DFT results

Ta (Im-3m), pure shear stress on the (112) plane in the [-1-11] direction / r²SCAN (remark: past the first instability in r2SCAN) / d_min(Ta–Ta) at peak stress (neighbor pairs of the unstrained lattice) 2.76 Å / longest Ta–Ta bond length at peak stress (bonds as defined in the unstrained crystal) 3.63 Å